With DFT-r2SCAN, we obtain for a Si₃≡C• defect near the nitrided SiO₂/4H-SiC interface on the (0001) and (000-1) faces (1.0 Å into the 4H-SiC from interface 2, the C face, (000-1), of 4H-SiC against nitrided SiO2) (remark: one site in one model; the same calculation in HSE06 failed its lab check) a (0/-1) charge transition level above the VBM of 4H-SiC of 1.33 eV.